Simulation summary

We ran r2SCAN+rVV10 on the reaction Al-N + NH3 → Al-NH2 + H-N of one molecule with one Al-N bond in amorphous phase of Al3O3N (at one 2.04 Å bond picked for a low transition state, with the attacked Al bonded to 1 O and 3 N, and the leaving N to 4 Al at angles of 107°, 110° and 112° to the bond, in the product) (remark: a learned potential made the glass; other bonds change too) and found that its distance between the attacked Al and the leaving N is 3.51 Å, its Al(attacked)–N(molecule) distance is 1.89 Å, its separation between the incoming molecule's N and the transferred H is 3.37 Å and its N(leaving)–H(transferred) distance is 1.02 Å.
When the reaction Al-N + CH3OH → Al-OCH3 + H-N of one molecule with one Al-N bond in amorphous phase of AlN (site: 1.92 Å Al–N bond (typical), attacked Al CN 4 (N), leaving N with 4 Al neighbours at 102°, 106° and 124° to the bond, end point of the reaction) is calculated with r2SCAN+rVV10 (remark: a learned potential made the glass; other bonds change too; the molecule falls apart with no barrier; the attacked bond doesn't fully break), the distance between the attacked Al and the leaving N is 1.93 Å, the Al(attacked)–O(molecule) distance is 1.94 Å, the separation between the incoming molecule's O and the transferred H is 2.27 Å and the N(leaving)–H(transferred) distance is 1.03 Å.